Computed values

ScAs(100) grown on Bi2GeO5(110), lattice match 2 was studied in r2SCAN+rVV10, where its closest atomic contact across the interface equals 2.08 Å and its interface dipole Δ equals 1.43 eV. Within r2SCAN+rVV10, Nb2AlC(0001) grown on AlAs(110) (remark: this method failed a lab check: work of separation) is found to have an ideal work of separation (W_sep) of 2.92 J m-2.